First-principles data

* cubic TiNiPb [F-43m], on the lattice of TiPtPb: DFT (PBEsol) maximum local spin moment 0.000 Bohr magnetons, polycrystalline Poisson's ratio ν (Hill average) 0.228, longitudinal sound velocity v_l (polycrystalline) 3.620 km s⁻¹, S-wave velocity of the polycrystalline material 2.149 km s⁻¹, Debye temperature from elastic wave velocities 259.2 K
* PuGa3 [Pm-3m]: DFT (PBEsol) (remark: doubtful: the result may have an error that comes from the set-up or the analysis) maximum local spin moment 4.843 Bohr magnetons
* monoclinic K4RuO4 [C2/m]: hybrid DFT (HSE06) maximum local spin moment 1.359 Bohr magnetons
* orthorhombic Tl2Mn3Se4 [Fmmm]: DFT (LDA) (remark: not the ground state) maximum local spin moment 2.909 Bohr magnetons